ScBi2SbTe6 [Pm], sheet, 1 layer / r2SCAN+rVV10 (remark: doubtful) / IP 5.5 eV
SnCSi8 [Cm] / r2SCAN+rVV10 / calculated band gap Eg 0.0 eV
TaGe [F-43m] / vdW-DF / D(E) averaged from about 0.4 eV below to about 0.4 eV above EF 0.915 states/eV per atom
BaPtIn3 [P4/nmm], point defect In_i^0, 30-atom supercell / DFT-PBEsol / D(E) averaged from about 0.4 eV below to about 0.4 eV above EF 0.476 states/eV per atom
Mg2Au4AgAl [R-3m] / PET-MAD-S 1.6 (machine-learned potential) / GH 23.62 GPa / Hill-averaged Young's modulus 65.66 GPa / C11 153.6 GPa / C12 85.65 GPa / C13 61.69 GPa / C33 170.0 GPa
WIr3, (100) slab, t_film ≈ 9 Å, surface ∥ parent {0001}_hex, Ni replacing the outermost Ir / DFT-HSE06 / vacuum work function 4.9 eV
(110) ScZr4Cu surface [P4/mmm], 4.5 Å thick film / vdW-DF-cx / vacuum work function 3.1 eV
(110) TiPt2CuAl2 surface [P2/m], 11.3 Å thick film / DFT-HSE06 / vacuum work function 4.4 eV
GdNiP [P63/mmc], point defect Sb_P, site fraction 1/12 / DFT-PBEsol / lattice parameter a 3.912 Å / c 15.47 Å / average nearest-neighbor distance at the 3-coordinate dopant site 2.433 Å / lattice volume change on a per-atom basis 2.151 %
NaBaIrH6 [F-43m], point defect Ti_Ir, site fraction 1/4 / TASK / total spin moment ms of the cell 1 μ_B / maximum local spin moment 0.749 μ_B
mcbirneyite (Cu3V2O8), (001) surface, 6.1 Å thick film / DFT-PBEsol / net spin moment 0.1 Bohr magnetons per atom
(10-10) MnPtF6 surface [R-3], 4.5 Å thick film / DFT-r2SCAN (remark: not the ground state) / maximum local spin moment 3.269 μ_B
Bi5SbSe3Te6 [Cm], two-dimensional (2D) nanosheet, 1 layer thick / HSE06+D3(BJ) (remark: doubtful) / electron affinity 4.6 eV
(10-10) La3Rh2In3 surface [P-62m], 13.2 Å thick film / r2SCAN+SOC / D(E) averaged from about 0.2 eV below to about 0.2 eV above EF 0.613 states/eV per atom
Y5CuTe4 [I4/m] / DFT-HSE06 (remark: doubtful: it includes the strain energy of another functional's geometry) / formation enthalpy -1.3 eV/atom
Ir3Pt2Ni [P-1] / DFT-HSE06 / calculated band gap Eg 0.0 eV